DFT results

- gallium nitride, interstitial N, charge +2, spin 1/2, about C1 symmetry, nucleus: Ga with 4 N at 1.89 to 2.05 Å, 2.77 Å from the atom with the most spin: DD-PBE0 on HSE06 geometries (remark: the isotropic part lacks core polarization) A_iso(⁶⁹Ga) 72.3 MHz, anisotropic part (A∥ − a_iso)/2 of the ⁶⁹Ga hyperfine interaction 21.8 MHz